Calculated properties

We ran LAK on TaPd2Cu in P4/mmm and found that its D(E) averaged from about 0.2 eV below to about 0.2 eV above E<sub>F</sub> is 0.542 states/eV per atom and its average electron speed at the Fermi level is 4.825 10⁵ m/s.
We ran HSE06 on O<sub>4</sub>Pb<sub>2</sub>Ta in I4/mmm, no. 139 (lattice parameters set to Ba<sub>2</sub>TaO<sub>4</sub> values) and found that its D(E) averaged from about 0.2 eV below to about 0.2 eV above E<sub>F</sub> is 0.387 states/eV per atom.
When HfNi3Si4 in Pm (-4.5% biaxial strain in the (010) plane) is calculated with r2SCAN-L, the D(E) averaged from about 0.2 eV below to about 0.2 eV above E<sub>F</sub> is 0.470 states/eV per atom, the total energy per atom referenced to zero strain is 47.04 meV per atom and the average in-plane stress (tensile positive) is -11.82 GPa.
We ran r²SCAN on AgNi<sub>2</sub>Sc<sub>3</sub> in P4/mmm, no. 123 (-1.2% isotropic strain within the (100) plane) and found that its D(E) averaged from about 0.2 eV below to about 0.2 eV above E<sub>F</sub> is 0.670 states/eV per atom, its total energy per atom referenced to zero strain is 2.198 meV per atom and its average in-plane stress (tensile positive) is -1.673 GPa.
We ran r2SCAN-L on As<sub>2</sub>Si<sub>2</sub>TaV in P4mm, no. 99 (+1.2% isotropic strain within the (110) plane) and found that its D(E) averaged from about 0.2 eV below to about 0.2 eV above E<sub>F</sub> is 0.266 states/eV per atom.
We ran HSE06 on AlBi2Se4 in R-3m and found that its D(E) averaged from about 0.2 eV below to about 0.2 eV above E<sub>F</sub> is 0.306 states/eV per atom.
When MoWZr in Imma, no. 74 is calculated with PBEsol, the D(E) averaged from about 0.2 eV below to about 0.2 eV above E<sub>F</sub> is 0.494 states/eV per atom.
We ran PBEsol on Mo3RhPt2 in P3m1 and found that its D(E) averaged from about 0.2 eV below to about 0.2 eV above E<sub>F</sub> is 0.985 states/eV per atom.
When LuAg2 in P6/mmm is calculated with HSE06, the D(E) averaged from about 0.2 eV below to about 0.2 eV above E<sub>F</sub> is 0.523 states/eV per atom, the average electron speed at the Fermi level is 6.849 10⁵ m/s, the Hill-averaged shear modulus G<sub>H</sub> is 20.77 GPa, the aggregate Young's modulus Y (VRH) is 56.74 GPa, the C<sub>11</sub> is 125.6 GPa and the C<sub>12</sub> is 93.08 GPa.
We ran r²SCAN on MoZn2Cu in I4/mmm and found that its D(E) averaged from about 0.2 eV below to about 0.2 eV above E<sub>F</sub> is 0.505 states/eV per atom, its average electron speed at the Fermi level is 3.871 10⁵ m/s, its near-E<sub>F</sub> spin polarization is -43.02 % and its highest spin moment of any atom is 1.142 Bohr magnetons.
We ran r2SCAN+D3(BJ) on ThSi2-type YSi2 in I41/amd (+2.4% biaxial strain in the (001) plane) and found that its D(E) averaged from about 0.2 eV below to about 0.2 eV above E<sub>F</sub> is 0.443 states/eV per atom, its total energy per atom referenced to zero strain is 3.769 meV per atom and its average in-plane stress (tensile positive) is 0.437 GPa.
When Lu4NO3 in Pm-3m is calculated with r2SCAN+rVV10, the D(E) averaged from about 0.2 eV below to about 0.2 eV above E<sub>F</sub> is 0.294 states/eV per atom.
We ran HSE06 on CoIr<sub>2</sub>RhY<sub>2</sub> in C2/m, no. 12 and found that its D(E) averaged from about 0.2 eV below to about 0.2 eV above E<sub>F</sub> is 0.507 states/eV per atom.
When Co<sub>3</sub>NiSi<sub>4</sub>Ta<sub>2</sub> in C222, no. 21 (lattice parameters set to Hf<sub>2</sub>Co<sub>3</sub>NiSi<sub>4</sub> values) is calculated with HISS, the D(E) averaged from about 0.2 eV below to about 0.2 eV above E<sub>F</sub> is 0.317 states/eV per atom.
When Ni2GeSi in Pmc21 (+1.6% uniaxial strain along [100]) is calculated with r²SCAN (remark: doubtful: the k-mesh, or the interpolation on it, may be too coarse), the D(E) averaged from about 0.2 eV below to about 0.2 eV above E<sub>F</sub> is 0.265 states/eV per atom.
When NdNiAl2 in Cmcm (-2% uniaxial strain along [001]) is calculated with PBEsol, the D(E) averaged from about 0.2 eV below to about 0.2 eV above E<sub>F</sub> is 1.615 states/eV per atom, the near-E<sub>F</sub> spin polarization is 59.58 %, the highest spin moment of any atom is 3.083 Bohr magnetons and the uniaxial stress (tension positive) is -1.534 GPa.